Computed values

Task: estimate the r2SCAN+SOC result for CaIn2Ge2 (P-3m1) (remark: doubtful: the k-mesh, or the interpolation on it, may be too coarse).
Answer: density of states N(E) averaged over approximately EF ± 0.4 eV 0.114 states/eV per atom

Task: estimate the r²SCAN result for neutral Va_Cr in Cr3Se8 (R-3) (33-site supercell).
Answer: density of states N(E) averaged over approximately EF ± 0.4 eV 0.179 states/eV per atom, electron spin polarization in an energy window around EF 10.63 %, net μ_spin per cell 23.94 μB and maximum spin magnetic moment on a single atom 3.157 μB

Q: What does r2SCAN+D3(BJ) give for S_N in MoN (P3m1) (1/18 substitution)?
A: The density of states N(E) averaged over approximately EF ± 0.4 eV is 0.522 states/eV per atom.

Q: What does OFR2 give for neutral Va_Au (10-fold site) in MgAu5Bi (P4/mmm) (28-site supercell)?
A: The density of states N(E) averaged over approximately EF ± 0.4 eV is 0.382 states/eV per atom.

Q: What does r2SCAN+rVV10 give for neutral Va_Ni (site 2 of 4) in La2Ni9Si (Cmmm) (36-site supercell)?
A: The density of states N(E) averaged over approximately EF ± 0.4 eV is 0.849 states/eV per atom.

Q: What does r2SCAN+SOC give for Zr4Ta4Rh (I4/mmm)?
A: The density of states N(E) averaged over approximately EF ± 0.4 eV is 1.203 states/eV per atom and the Zr8Rh–Ta8Rh mixing energy (I4/mmm endmembers as reference) is 186.8 meV per atom.

Q: What does HSE give for Ca3ZrPd4 (P4/mmm)?
A: The density of states N(E) averaged over approximately EF ± 0.4 eV is 0.395 states/eV per atom.

Q: What does SOGGA give for N substituting for O in Y5Ge3O (P63/mcm) (1 in 4)?
A: The density of states N(E) averaged over approximately EF ± 0.4 eV is 0.362 states/eV per atom.

Task: estimate the LDA result for Mn3ZnC (Pm-3m).
Answer: density of states N(E) averaged over approximately EF ± 0.4 eV 0.741 states/eV per atom, electron spin polarization in an energy window around EF -29.96 % and maximum spin magnetic moment on a single atom 2.400 μB
Measurements on Mn3ZnC (Pm-3m) find an ordered moment of 1.6 μB (cubic, for Mn, ferromagnetic cubic phase, between 233 K and 380 K).

Task: estimate the GGA-PBEsol result for neutral Va_Hf in HfZrN2 (P-6m2) (48-site supercell).
Answer: density of states N(E) averaged over approximately EF ± 0.4 eV 0.261 states/eV per atom

Q: What does HISS give for NiSiP2 (P3m1)?
A: The density of states N(E) averaged over approximately EF ± 0.4 eV is 0.220 states/eV per atom.

Task: estimate the r²SCAN result for neutral Co_Ir in Hf4IrCo3 (R-3m) (32-site supercell).
Answer: density of states N(E) averaged over approximately EF ± 0.4 eV 0.444 states/eV per atom, electron spin polarization in an energy window around EF 66.33 %, net μ_spin per cell 14.97 μB and maximum spin magnetic moment on a single atom 1.541 μB

Task: estimate the rVV10 result for Zr2Sn3S3Se7 (Cm).
Answer: density of states N(E) averaged over approximately EF ± 0.4 eV 0.274 states/eV per atom

Q: What does HISS give for Au_Co in C15 TiCo2 (Fd-3m) (1/16 substitution)?
A: The density of states N(E) averaged over approximately EF ± 0.4 eV is 0.427 states/eV per atom, the electron spin polarization in an energy window around EF is -11.53 % and the maximum spin magnetic moment on a single atom is 1.859 μB.

Task: estimate the HSE result for Ag_Nb in L12 NbIr3 (12.5% Ag doping).
Answer: density of states N(E) averaged over approximately EF ± 0.4 eV 0.351 states/eV per atom

Task: estimate the r²SCAN result for Bi_Te in 1T-NbTe2 (25% Bi doping).
Answer: density of states N(E) averaged over approximately EF ± 0.4 eV 0.638 states/eV per atom